Computed values

## Al diffusion along the Rh(111)/Ti-terminated TiN(111) coincidence interface, 16:13 surface unit cells, twist angle 13.9°, in-plane strain in TiN of -0.4% and -0.4%
DFT (PBEsol) results
remark: the same calculation in r2SCAN missed its lab check; an idealized interface
energy of Al in the substitutional position above its ground-state configuration there: 0.00 eV

## Al diffusion in bulk Ir
DFT (r2SCAN) results
remark: this method missed its lab check
energy of Al in the substitutional position above its ground-state configuration there: 0.00 eV
energy of the Al–vacancy pair on the Ir lattice sites above the Al ground-state configuration there: 1.61 eV

## Al diffusion in bulk fcc Rh
RPBE results
remark: the same calculation in r2SCAN missed its lab check
energy of Al in the substitutional position above its ground-state configuration there: 0.00 eV
energy of the Al–vacancy pair on the Rh lattice sites above the Al ground-state configuration there: 1.66 eV